Compound	Symmetry	System	Theory	Remark	Defect formation energy [eV]
Pd9Ag2Sn	P4/mmm	neutral He interstitial, 24-atom cell, from the pure elements	r²SCAN-L	doubtful: it includes the strain energy of another functional's geometry	3.29
indium gallium phosphide In2GaP3	No. 146	V_P[0] (site 1 of 4), 24 atoms per supercell, pure elements as reference	PBEsol+D3(BJ)	doubtful: it includes the strain energy of another functional's geometry	2.29
Sc6Te2Se	No. 12	V_Sc[0] (next to 2 Se), 27 atoms per supercell, pure elements as reference	r²SCAN-L	doubtful: it includes the strain energy of another functional's geometry	0.50
barium silver nitride Ba6AgN	No. 148	H_i[0], 32 atoms per supercell, pure elements as reference	DFT-r2SCAN	-	-0.79
KNaSn2Cl6	R3	neutral Na-on-Sn antisite (6-fold site), 30-atom cell, from the pure elements	SevenNet-0 (machine-learned potential)	-	-1.44
RbAuI4O12	P1	neutral O vacancy (site 6 of 6), 36-atom cell, from the pure elements	DFT-PBEsol	doubtful: it relaxed to a cell whose proportions differ from the given one's by over 8%	1.27
Zr2S3	P-31c	neutral Zr interstitial, 40-atom cell, Zr-rich	DFT-r2SCAN	-	-0.70
Ti4AlAsN2	No. 187	Al_Ti[0] (site 1 of 2), 32 atoms per supercell, pure elements as reference	DFT-PBEsol	-	2.66
ZrCuAl2 intermetallic	No. 123	V_Cu[0], 32 atoms per supercell, pure elements as reference	SG4	doubtful: it includes the strain energy of another functional's geometry	1.83
Ba2Ag3ZnAl4 intermetallic	No. 115	V_Al[0] (site 1 of 3), 30 atoms per supercell, pure elements as reference	MACE-MPA-0 (machine-learned potential)	-	0.83
Pt2Pd5 intermetallic	No. 12	V_Pd[0] (next to 6 Pd and 6 Pt), Pd-rich environment, 28 atoms per supercell	N12	doubtful: it includes the strain energy of another functional's geometry	1.55
Al6As5Sb	C222	neutral Al vacancy (next to 3 As and 1 Sb), 24-atom cell, from the pure elements	DFT-HSE06	doubtful: it includes the strain energy of another functional's geometry	4.20